{"compound": "wurtzite GaN", "space_group": "P63mc", "system": "Sn on Ga's site next to a vacancy of N, charge +1, spin 1/2, about C1 symmetry, nucleus: N with 3 Ga at 1.95 Å and 1 Sn at 2.10 Å, 5.05 Å from the atom with the most spin", "method": "r2SCAN on HSE06 geometries", "quadrupole coupling eQVzz/h of ¹⁴N [MHz]": 0.65, "net spin on the atom (in its Voronoi cell) [electrons]": 0.048}
{"compound": "c-BN", "system": "Co substituting for B (CoB), charge +1, spin 1/2, about Cs symmetry, nucleus: N with 3 B at 1.52 to 1.57 Å and 1 Co at 1.74 Å, 1.74 Å from the atom with the most spin", "method": "r2SCAN on HSE06 geometries", "quadrupole coupling eQVzz/h of ¹⁴N [MHz]": -0.73, "net spin on the atom (in its Voronoi cell) [electrons]": 0.104}